DFT results

| compound | system | method | remark | result |
|---|---|---|---|---|
| adsorbate-free Ru(0001) | surface Ru atom (bonded to 9 Ru, and to C of the adsorbate; level with the adsorbate-free surface's top heavy atom; one of 3 alike) beside the adsorbed product of the step InMe3 → InMe2* + Me*, adsorbed at an areal density of 0.99/nm² | RPBE ΔSCF on r2SCAN+rVV10 geometries | its lab check passed, but had no case like this; the product may have lower forms | binding energy E_b of the ruthenium 3d5/2 level with respect to the Fermi energy after calibration to one experimental line 279.79 eV; Ru 3d5/2 binding energy shift relative to the substrate peak -0.21 eV |
| β-Si3N4(0001) (6.0 NH2/nm², 6.0 NH/nm²) | Ru atom (in C8H10O2Ru; bonded to 6 C, and to N of the surface) of the adsorbed product of the step Ru(dmbd)(CO)3 → Ru(dmbd)(CO)2* + CO (dmbd = 2,3-dimethylbutadiene), adsorbed at an areal density of 0.67/nm² | r2SCAN ΔSCF on r2SCAN+rVV10 geometries | its lab check passed, but had no case like this; its calibration, in a metal, may not carry over; the product may have lower forms; less sure for a transition metal in a compound | E_B(Ru 3d5/2) (adsorbate-free surface E_vac = 0, calibrated to one experimental line) 285.00 eV |
| clean RuAl(110) | surface Ru atom (bonded to H, 6 Al and 4 Ru; level with the adsorbate-free surface's top heavy atom) beside intact adsorbed HfCp(NMe2)3, adsorbed at an areal density of 1.00/nm² | RPBE ΔSCF on r2SCAN+rVV10 geometries | its lab check passed, but had no case like this; partly dissociated, with a bond stretched by over 18%; its calibration, in a metal, may not carry over; at best metastable, as a reacted form is lower | binding energy E_b of the ruthenium 3d5/2 level with respect to the Fermi energy after calibration to one experimental line 278.55 eV |
| Mo(110), with half a layer of O in threefold hollows (2×1) | Ru atom (bonded to 7 C) of intact adsorbed tricarbonyl(1,3-cyclohexadiene)ruthenium, coverage 0.89 per nm² | r2SCAN ΔSCF on r2SCAN+rVV10 geometries | its lab check passed, but had no case like this; its calibration, in a metal, may not carry over; at best metastable, as a reacted form is lower; less sure for a transition metal in a compound | binding energy E_b of the ruthenium 3d5/2 level with respect to the Fermi energy after calibration to one experimental line 280.70 eV |
| clean AlN(10-10) | Ru atom (bonded to 5 C, and to 2 N and 2 Al of the surface) of intact adsorbed RuCp2, adsorbed at an areal density of 1.08/nm² | r2SCAN ΔSCF on r2SCAN+rVV10 geometries | its lab check passed, but had no case like this; partly dissociated, with a bond stretched by over 18%; its calibration, in a metal, may not carry over; less sure for a transition metal in a compound | E_B(Ru 3d5/2) (adsorbate-free surface E_vac = 0, calibrated to one experimental line) 286.14 eV |
| adsorbate-free W(110) | Ru atom (bonded to 7 C, and to W of the surface) of intact adsorbed tricarbonyl(2,3-dimethylbutadiene)ruthenium, adsorbed at an areal density of 0.88/nm² | r2SCAN ΔSCF on r2SCAN+rVV10 geometries | its lab check passed, but had no case like this; its calibration, in a metal, may not carry over; at best metastable, as a reacted form is lower; less sure for a transition metal in a compound | binding energy E_b of the ruthenium 3d5/2 level with respect to the Fermi energy after calibration to one experimental line 280.78 eV |
| adsorbate-free Rh(111) | Ru atom (bonded to 7 C, and to 3 Rh of the surface) of intact adsorbed Ru(EtCp)2, adsorbed at an areal density of 1.01/nm² | r2SCAN ΔSCF on r2SCAN+rVV10 geometries | its lab check passed, but had no case like this; partly dissociated, with a bond stretched by over 18%; its calibration, in a metal, may not carry over; less sure for a transition metal in a compound | binding energy E_b of the ruthenium 3d5/2 level with respect to the Fermi energy after calibration to one experimental line 279.88 eV |